{"compound": "dissociation of adsorbed MoI₂ into adsorbed MoI and I on Mo(110)", "method": "harmonic transition-state theory on r²SCAN+rVV10//rev-vdW-DF2", "remark": "the same calculation in rev-vdW-DF2 missed its lab check on barriers", "log10 of the backward rate constant in site⁻¹ s⁻¹ at 300 °C and unit coverages": 7.8}
{"compound": "the reaction MoBr* → Mo* + Br* on Si-terminated tetragonal MoSi2(112) precovered with 7.3 Si per nm²", "system": "1.24 nm² cell", "method": "harmonic transition-state theory on r²SCAN+rVV10//rev-vdW-DF2", "remark": "the same calculation in rev-vdW-DF2 missed its lab check on clean surfaces' barriers; the surface itself rearranges; the layer rearranges into a lower form than its reference; the search may have missed a lower arrangement of the layer; only an estimate, as no saddle converged", "log10 of the backward rate constant in site⁻¹ s⁻¹ at 300 °C and unit coverages": 8.8}
{"compound": "SiH₂I₂* dissociation into SiHI₂* and H* on the Si-terminated C49-TiSi₂(021) surface (a < c < b)", "method": "harmonic transition-state theory on r²SCAN+rVV10//rev-vdW-DF2", "remark": "the same calculation in rev-vdW-DF2 missed its lab check on barriers; the surface itself rearranges; it probably has a faster way to split; the saddle is mainly another motion than the bond's breaking; further bonds break past the saddle", "log10 of the backward rate constant in site⁻¹ s⁻¹ at 300 °C and unit coverages": -0.9}